Calculated properties

Q: What does r2SCAN+rVV10 give for hexagonal CdS (10-10) on cubic SrZrO<sub>3</sub> (100)?
A: The minimum distance across the interface d<sub>min</sub> is 2.16 Å and the potential step due to the interface dipole is 2.14 eV.